Calculated properties

1. baddeleyite (ZrO$_{2}$), Ba-on-Zr substitution, net magnetization 2 μB (q = +2), 1 μB (q = +1): r2SCAN (remark: the same atoms are lower as another defect; one charge would lose its carrier to a band; the host also self-traps holes; such energies were too low in their lab check) vertical valence-band-to-defect transition energy, initial charge +2 0.91 eV
2. rhombohedral LaAlO$_{3}$ (space group R$\bar{3}$c), Li interstitial defect, in the most stable geometry along its diffusion pathway: r2SCAN (remark: rough, as the host's stress is far from linear; depends on the cell's size; not checked against measurements) P$_{min}$ (q = +1, E$_{F}$ at VBM), lowest principal value of the elastic dipole tensor P$_{ij}$ (P > 0 for expansion) 2.7 eV, elastic dipole P$_{mid}$ (intermediate eigenvalue, positive for outward expansion of the crystal), charge +1, E$_{F}$ = VBM 5.7 eV, maximum eigenvalue of the elastic dipole tensor P$_{ij}$ for q = +1 and E$_{F}$ = E$_{VBM}$ (positive = expansive) 18.7 eV
3. ordered Hf$_{0.5}$Zr$_{0.5}$O$_{2}$ (space group Pc), vacancy-La pair (V$_{\mathrm{O}}$–La$_{\mathrm{Zr}}$), O site, CN = 1 Hf + 2 Zr, ⟨d⟩ = 2.11 Å, M = 1 μB (q = +2) and 0 μB (q = +1): HISS (remark: such values missed their lab check) ħω_eff, charge state q = +2, along the +2/+1 configuration coordinate 29 meV, reorganization energy in charge state +1, from the optimized geometry of charge state +2 1.48 eV, Huang–Rhys factor in charge state +1, starting from the geometry of charge state +2 43, ħω_eff, charge state q = +1, along the +2/+1 configuration coordinate 31 meV, spectral width of the emission at T = 0 K (e⁻ capture, initial q = +2) 0.58 eV
4. clean InP(110) surface after uptake of 8.2 Br atoms/nm², removal of one surface atom as PBr3(g), 1.47 nm² surface cell: rev-vdW-DF2//r2SCAN+rVV10 (remark: not checked against measurements; a rebuilt layer, which a real surface needn't reach; an upper bound) removal energy at the easiest site found, with any ligands taken from the surface 3.28 eV
5. single adatom of W on Ta(110) with one quarter of its top-layer sites taken by Sb: r2SCAN+rVV10 (remark: this method missed its lab check on metal adatoms; the adatom is metastable, as it's lower once it enters or rearranges the surface; the adatom is partly embedded, or the surface buckles under it; the added element's arrangement is assumed) adsorption energy relative to the free atom (negative = bound) -5.773 eV
6. near-interfacial C_i defect in the SiO$_{2}$-on-4H-SiC(1$\bar{1}$00) structure, within the a-SiO$_{2}$ film, 1.0 Å away from interface no. 2, (1 C, 3 Si)-coordinated at net charge +2, (1 C, 2 Si)-coordinated at net charge -2: HSE06 (remark: one site in one model; one charge is only metastable; not converged with the cell's size; its depth differs with its charge; this method missed its lab check) position of the -1/-2 charge transition level relative to the valence-band maximum of 4H-SiC 3.76 eV, -1/-2 charge-transition level with respect to the 4H-SiC CBM, positive below it -0.62 eV, Fermi level above the amorphous SiO$_{2}$ VBM at which charge states -1 and -2 have equal formation energy 6.23 eV, separation between the amorphous SiO$_{2}$ conduction-band edge and the -1/-2 trap level, E$_{C}$ − E$_{t}$ 1.24 eV
7. P42/nmc tetragonal ZrO$_{2}$:(Y,H), Y on 6.25% of cation sites, H on 3.12% of anion sites, fully relaxed, single Zr$_{30}$Y$_{2}$O$_{62}$H$_{2}$ SQS: r2SCAN+rVV10 average AIM (Bader) charge of Y 2.25 e, average AIM (Bader) charge of Zr 2.69 e, average AIM (Bader) charge of O -1.35 e, average AIM (Bader) charge of H -0.63 e
8. InGaZnO$_{4}$ with an amorphous structure, O atom (of those within 4 Å) whose 1s level changes most at an O vacancy (charge +2): r2SCAN with half a core hole (remark: such values missed their lab check; a learned potential made the glass; some sites include a lasting rearrangement of the glass) O K-edge XAS onset energy averaged over the 3 sites coordinated by 3 In (at a cross section of 0.25 Mb, broadened by 1 eV, aligned to the experimental ZnO peak) 530.94 eV, average O K-edge XAS onset for the 7 atoms with 1 In and 2 Ga nearest neighbors (σ$_{abs}$ = 0.25 Mb, 1 eV broadening, calibrated against the measured peak of ZnO) 532.15 eV, onset energy E$_{onset}$ of the O K absorption edge at 0.25 Mb (average of the 8 sites with a first coordination shell of 1 In, 1 Ga and 1 Zn, 1 eV broadening, calibrated against the measured ZnO peak) 531.58 eV
9. oxygen vacancy in amorphous indium–yttrium oxide (In:Y atomic ratio 5:1): HISS (remark: a learned potential made the glass; not checked against measurements; only 6 of 12 sites gave a value; in r2SCAN it would probably ionise first at most sites; a larger cell would probably lower r2SCAN's barrier at most sites) inter-site standard deviation of the lowest single-step vacancy migration energy, charge 0 0.53 eV
10. the aqueous oxidation of the Si-C bond of Si(OH)F2-CH3 (a cluster model of a low-k organosilicate) by peracetic acid, 3 further explicit waters, etchant at 1 mol/L, multistep oxidation: LC-ωPBE-D3(BJ)/SMD//B3LYP-D4 (remark: this method missed its lab check) Gibbs energy of activation at 25 °C taken as the largest increase from the reactants or any preceding minimum 156.6 kJ mol⁻¹, log10(k$_{Eyring}$/s⁻¹) per bond at 25 °C with 1 mol/L etchant -14.6
11. otherwise H-covered diamond(001)-2×1, reaction C2H2(g) → C2H2* (addition to dangling bonds; one C atom bonds to the bare site) at a bare C atom, a neighbouring C bears H, 1.01 nm² cell: ωB97M-V//r2SCAN+rVV10 with a CCSD(T) cluster correction (remark: r2SCAN+rVV10 missed its lab check on barriers) E$_{a}$ (relative to the adsorbed state) 0.31 eV, ΔE$_{TS}$ with reactants at infinite separation as reference 0.06 eV, reverse activation energy 1.48 eV
12. amorphous In-Ga-Zn oxide (In:Ga:Zn = 3:1:1), In atom (bonded to 5 O; 3.32 Å from the defect) at an O vacancy with one H 2.7 Å away (charge -1; as H on metal; the missing O was bonded to 2 In and 1 Ga; the metals nearest to the vacant site are In at 1.5 Å, Ga at 1.7 Å, In at 2.9 Å, Zn at 3.2 Å and In at 3.3 Å): LAK on r2SCAN geometries (remark: such values missed their lab check, which had only other elements; a learned potential made the glass; metals trap two of the electrons, and in HSE06 such forms are almost never as stable as charge +1; includes a lasting rearrangement of the glass) ¹¹⁵In NMR quadrupolar coupling parameter C_Q 153 MHz
13. the gas-phase oxidative addition Mo(CO)5 + H2S → MoH(SH)(CO)5: ωB97M-V//ωB97X-D3(BJ) (remark: this method missed its lab check on activation energies) singlet TS enthalpy relative to isolated reactants (T = 298 K) -4.5 kJ mol⁻¹
14. SiGe (F-43m) with 6.25% of the Si atoms replaced by V (1.5×10²¹ cm⁻³), non-SOC calculation, ordered alloy host at its undoped r2SCAN lattice constants, periodic neutral impurity array: LAK on r2SCAN geometries (remark: not checked against measurements) E$_{VBM}$ − E$_{F}$ of the pure host at equal hole concentration with a homogeneous compensating background charge 0.440 eV
15. decomposition of surface-bound CHCHCHCHCHCH to surface-bound CHCHCHCCHCH and hydrogen adatom on Rh(100): RPBE//rev-vdW-DF2 activation energy (E$_{a}$) relative to the adsorbed reactant state 0.62 eV
16. surface reaction CH$_{3}$CH$_{2}$OH_ads → CH$_{2}$CH$_{2}$OH_ads + H_ads on Mo(110) with 8.9 × 10¹⁴ cm⁻² of preadsorbed Cl, surface cell area 1.12 nm²: RPBE//rev-vdW-DF2 (remark: not checked against measurements; the layer rearranges into a higher form than its reference, and a lower one may exist) surface reaction energy ΔE, each adsorbate in its own cell 2.28 eV